Ge(110):H (1 H per top Ge), etch step (*Ge)(*GeH)GeCl2 → the surface without it + GeCl2(g) (GeCl2 leaving; once the site has reacted with 1 HCl), supercell cross-section 1.36 nm² / r2SCAN+rVV10 / Ge-Ge distance at the transition state (a bond that the reaction breaks, shorter of two) 2.87 Å / Ge-Ge distance at the transition state (a bond that the reaction breaks, longer of two) 3.18 Å